Ba2ZrTiO6 (space group Pmm2, no. 25), uniaxially strained by -1.6% along [100] | PBEsol | elastic strain energy: 3.191 meV per atom | σ_uniaxial (tensile > 0): -4.473 GPa
CrPt2CoO4 (space group P-1), +0.8% biaxial strain in the (010) plane | PET-OMat-S (machine-learned potential) | elastic strain energy: 1.830 meV per atom | average of the two in-plane principal stresses (tension taken as positive): 3.252 GPa
Pb4SnS2Te3 (space group C2/m, no. 12), (001) plane strained biaxially by -0.5% | LDA | elastic strain energy: 0.484 meV per atom | average of the two in-plane principal stresses (tension taken as positive): -0.556 GPa
TiSiO4 (space group F-43m), +3.6% shear strain between [110] and [001] | rigid-ion Morse (force field) | elastic strain energy: 4.279 meV per atom | σ_shear: 1.902 GPa
Mn2FeCo3Ni6 (space group Pmm2, no. 25), (001) biaxial strain, ε∥ = +1.6%, ε⊥ = 0 | MACE-MPA-0 (machine-learned potential) | elastic strain energy: 6.867 meV per atom | average of the two in-plane principal stresses (tension taken as positive): 5.849 GPa
InGa2AlO6 (space group R3), -1% biaxial strain in the (0001) plane | MACE-MPA-0 (machine-learned potential) | elastic strain energy: 2.643 meV per atom | average of the two in-plane principal stresses (tension taken as positive): -4.191 GPa
SrFe2HfO6 (space group R3, no. 146), (0001) plane strained biaxially by +2% | MACE-MPA-0 (machine-learned potential) | elastic strain energy: 8.965 meV per atom | average of the two in-plane principal stresses (tension taken as positive): 5.817 GPa
Ga8Se5S3 (space group P3m1, no. 156), (0001) plane strained biaxially by +1% | PBE+D3(BJ) | elastic strain energy: 1.689 meV per atom | average of the two in-plane principal stresses (tension taken as positive): 1.135 GPa
Mg3CuO4 (space group Pm-3m, no. 221), (001) plane strained biaxially by +0.5% | PET-OMat-S (machine-learned potential) | elastic strain energy: 0.410 meV per atom | average of the two in-plane principal stresses (tension taken as positive): 1.334 GPa
beta-NaFeO2-type LISe, (010) plane strained biaxially by -3% | CHGNet 0.3.0 (machine-learned potential) | elastic strain energy: 3.243 meV per atom | average of the two in-plane principal stresses (tension taken as positive): -0.570 GPa
NaLi2F3 (space group P2/m, no. 10), (010) plane strained biaxially by -0.5% | PBEsol | elastic strain energy: 0.375 meV per atom | average of the two in-plane principal stresses (tension taken as positive): -0.658 GPa
ZrTiV2O8 (space group C222, no. 21), uniaxially strained by -1.5% along [100] | PET-OMat-S (machine-learned potential) | elastic strain energy: 1.176 meV per atom | σ_uniaxial (tensile > 0): -2.033 GPa
HZO (HfZrO4) (space group P2_1/m, no. 11), uniaxially strained by -1% along [100] | PET-OMat-S (machine-learned potential) | elastic strain energy: 0.938 meV per atom | σ_uniaxial (tensile > 0): -2.678 GPa
Al3P2As (space group P3m1, no. 156), -3.6% [0001] uniaxial strain, lateral dimensions fixed | PBE | elastic strain energy: 13.94 meV per atom | σ_uniaxial (tensile > 0): -5.807 GPa
ferroelectric LiNbO3 (space group R3c), -1.5% biaxial strain in the (10-10) plane | LDA | elastic strain energy: 3.963 meV per atom | average of the two in-plane principal stresses (tension taken as positive): -4.220 GPa
Ir2PdNiSi4 (space group Pm), +4.5% shear strain between [100] and [010] | CHGNet 0.3.0 (machine-learned potential) | elastic strain energy: 0.515 meV per atom | σ_shear: 0.611 GPa
FeCoNi2 (space group R-3m), -1.5% biaxial strain in the (0001) plane, other dimensions held | SevenNet-l3i5 (machine-learned potential) | elastic strain energy: 5.210 meV per atom | average of the two in-plane principal stresses (tension taken as positive): -5.478 GPa
AlB3Sb4 (space group P-43m, no. 215), under +2.25% shear between [001] and [110] | r2SCAN | elastic strain energy: 2.309 meV per atom | σ_shear: 1.565 GPa
Sc2InN3 (space group Immm, no. 71), under +6.75% shear between [100] and [010] | LDA | elastic strain energy: 25.00 meV per atom | σ_shear: 10.50 GPa
Pb2SSe (space group R-3m), +1.5% biaxial strain in the (0001) plane | PET-MAD-S 1.6 (machine-learned potential) | elastic strain energy: 2.492 meV per atom | average of the two in-plane principal stresses (tension taken as positive): 0.940 GPa
Hf3Zr3N4O6 (space group Cm, no. 8), uniaxially strained by +1% along [010] | PBE | elastic strain energy: 0.921 meV per atom | σ_uniaxial (tensile > 0): 2.185 GPa
Li4Cl3Br (space group Cmmm, no. 65), uniaxially strained by -2% along [100] | revPBE | elastic strain energy: 1.107 meV per atom | σ_uniaxial (tensile > 0): -0.902 GPa
HfZr3O8 (space group P-4m2, no. 115), +2.4% [110] uniaxial strain, lateral dimensions fixed | PET-OMat-S (machine-learned potential) | elastic strain energy: 8.687 meV per atom | σ_uniaxial (tensile > 0): 9.909 GPa
zirconium oxide (ZrO2) (space group P4_2/nmc, no. 137), uniaxially strained by -0.5% along [001] | PBE | elastic strain energy: 0.268 meV per atom | σ_uniaxial (tensile > 0): -1.256 GPa